{"compound": "cubic TiN (titanium nitride)", "space_group": "Fm3̄m, no. 225", "system": "interstitial chlorine atom, lowest-energy site, Cl kicks out N and occupies its site, Cl coordinated by 6 Ti and 6 N, host N displaced off-lattice", "method": "r2SCAN meta-GGA", "shortest Cl-Ti interatomic distance [Å]": 2.32, "shortest Cl-N interatomic distance [Å]": 2.35, "off-centre distance of chlorine from the closest ideal nitrogen site (vacated) [Å]": 0.10}
{"compound": "gaseous MoFCl", "system": "name: chlorofluoromolybdenum", "method": "binary-encounter-Bethe (BEB) theory on Hartree-Fock orbitals with an ωB97M-V threshold", "remark": "not checked against measurements; Hartree-Fock's electronic state may differ from DFT's", "electron-impact total ionization cross section (TICS) at 70 eV [Å²]": 8.60, "electron-impact total ionization cross section (TICS) at 100 eV [Å²]": 8.52, "electron-impact total ionization cross section (TICS) at 200 eV [Å²]": 7.01, "electron-impact total ionization cross section (TICS) at 500 eV [Å²]": 4.26, "electron-impact total ionization cross section (TICS) at 1000 eV [Å²]": 2.62}
{"compound": "diamond-cubic germanium", "space_group": "Fd3̄m, no. 227", "system": "substitutional selenium dopant, total magnetic moment 1 μB for q = +1 and 0 μB for q = 0", "method": "HISS", "remark": "such barriers missed their lab check, and real ones can be far lower", "Marcus barrier for electron capture in charge state +1 [eV]": 0.88}
{"compound": "gaseous Si(NMe2)(OiPr)", "system": "name: (dimethylamido)(isopropoxo)silicon", "method": "ωB97M-V//ωB97X-D3(BJ)", "remark": "not checked against measurements", "adiabatic IE [eV]": 7.93}
{"compound": "a rearranged form of amorphous InGaZnO4 with OH, after replacing 1.7 OH per nm² by F", "system": "1.16 nm² cell", "method": "r2SCAN+rVV10", "remark": "from a provisional projection; one patch of a glass that a learned potential made", "mean ICOHP of the intact Ga–O back bonds before modification, for surface Ga bonded to 1 F of the added atoms [eV]": -6.12, "back-bond strength as mean ICOHP after modification, intact Ga–O bonds of surface Ga bonded to 1 added F [eV]": -6.24}
{"compound": "hydroxylated m-ZrO₂(1̄11), bridging OH coverage 4.5 nm⁻²", "system": "reaction MoOF4 → MoOF3* + F*, 1.33 nm² supercell", "method": "r2SCAN+rVV10", "remark": "this method missed its lab check on barriers", "transition-state energy referenced to the reactants at infinite separation [eV]": -1.66}
{"compound": "amorphous In-Ga-Zn oxide (In:Ga:Zn = 1:3:2)", "system": "Ga atom (with a share of the trapped electrons; neighbours O at 1.85, 1.88 and 1.98 Å; nearest metal Ga at 2.40 Å; 5.26 Å from the defect) at interstitial H (charge -1; as a hydroxyl; nearest metals Zn at 2.6 Å, In at 2.6 Å, In at 2.7 Å, Ga at 3.0 Å and Ga at 3.1 Å)", "method": "r2SCAN ΔSCF", "remark": "not checked against measurements; a learned potential made the glass; metals trap two of the electrons, and in HSE06 such forms are almost never as stable as charge +1; without the cell's charged background, about 0.2 eV higher per unit of positive charge", "ΔBE(Ga 2p) relative to the Ga mean in the defect-free film [eV]": -0.51}
{"compound": "amorphous Al₂O₃ surface bearing 7.2 OH groups per nm²", "system": "reaction Hf(NO3)4 → Hf(NO3)3* + NO3*, 1.11 nm² supercell", "method": "r2SCAN+rVV10", "remark": "one patch of a glass that a learned potential made; other bonds change too; the slab has a lower form", "Bader charge of the reacting Al atom at the transition state [e]": 2.59, "Bader charge of the reacting Hf atom at the transition state [e]": 2.72}
{"compound": "cubic indium oxide", "system": "interstitial oxygen, charge -1, spin 1/2, about C1 symmetry, nucleus: In with 7 O at 2.15 to 2.42 Å, 2.15 Å from the atom with the most spin", "method": "PBEsol on HSE06 geometries", "remark": "this charge is never the stable one; the isotropic part lacks core polarization", "indium-115 isotropic HFC constant [MHz]": -96.5, "anisotropic ¹¹⁵In hyperfine interaction constant b (A∥ = a + 2b) [MHz]": -2.45}
{"compound": "gaseous Ir(NMe2)", "system": "name: (dimethylamido)iridium", "method": "CCSD(T)//ωB97X-D3(BJ)", "remark": "not checked against measurements", "vertical ionization potential [eV]": 7.54, "electron affinity (adiabatic) [eV]": 1.03, "vertical detachment energy (VDE) of the anion [eV]": 1.17}
{"compound": "diamond cubic silicon", "space_group": "Fd3̄m, no. 227", "system": "complex of a substitutional boron dopant and an interstitial nickel atom, total magnetic moment 1 μB for q = 0 and 0 μB for q = -1", "method": "HSE06 hybrid DFT", "remark": "such values missed their lab check", "relaxation energy in charge state 0, from the equilibrium geometry of charge state -1 [eV]": 0.17, "SHR in charge state 0, from the geometry of charge state -1": 8.7, "effective harmonic phonon energy of the q = 0 potential energy curve in the 0/-1 configuration coordinate diagram [meV]": 19, "relaxation energy in charge state -1, from the equilibrium geometry of charge state 0 [eV]": 0.12, "SHR in charge state -1, from the geometry of charge state 0": 6.8, "effective harmonic phonon energy of the q = -1 potential energy curve in the 0/-1 configuration coordinate diagram [meV]": 18}
{"compound": "amorphous SiO₂ (densified)", "system": "reaction Si-O + H2O → Si-OH + H-O of one molecule with one Si-O bond, mean of representative bonds, n = 3", "method": "r2SCAN+rVV10", "remark": "this method missed its lab check on reaction energies; the glass is a bond-switching model; at some sites the attacked bond doesn't fully break", "overall reaction energy from the free gas molecule and guest-free glass to the product (negative if downhill) [eV]": 0.83}
{"compound": "aqueous species MoF(OH)₄(H₂O)⁻", "system": "distorted octahedral, triplet", "method": "B3LYP-D4/C-PCM with no outer waters", "highest harmonic frequency [cm-1]": 3831}
{"compound": "gas-phase dissociative electron attachment e⁻ + RhCp(CO)(PMe3) → RhCp(CO)⁻ + PMe3", "method": "B2GP-PLYP-D3(BJ)//ωB97X-D3(BJ)", "remark": "not checked against measurements", "thermochemical threshold at 0 K [eV]": 1.26}
{"compound": "isolated slab with 6 metal-atom layers built from bulk P42/nmc HfO₂ in the (101) orientation", "system": "indexing cell: 3.6 × 3.6 × 5.2 Å, adsorbates: none", "method": "one-shot HSE06 on r2SCAN+rVV10 orbitals and geometries", "remark": "not checked against measurements", "surface energy (mean of both faces) [J/m^2]": 1.20, "energy difference E − Em (m: bulk monoclinic P21/c phase) [meV per cation]": 434.7, "energy of the parent bulk crystal relative to the bulk monoclinic (P21/c) phase [meV per cation]": 155.5}
{"compound": "a 2-atom Ni cluster on monolayer 1T-HfS2", "system": "lowest form found, unreacted with the surface", "method": "rev-vdW-DF2", "remark": "the same calculation in r2SCAN+rVV10 missed its lab check", "binding energy per atom relative to isolated adatoms (positive = bound) [eV]": -0.40, "single-atom removal energy, referenced to an isolated adatom on the surface [eV]": -0.80, "per-atom energy with the bulk metal as zero [eV]": 0.83}